DFT results

one Ag atom on free-standing monolayer 1H-MoS2 with one S vacancy in the top face, under 2% biaxial tensile strain, deposited from above, final relaxed position, 80 atoms in the periodic sheet
functional: r2SCAN+rVV10
HOMO level, with the atom-side vacuum level as zero: -5.21 eV
lowest unoccupied molecular orbital (LUMO) energy with respect to the vacuum on the atom's side of the sheet: -4.87 eV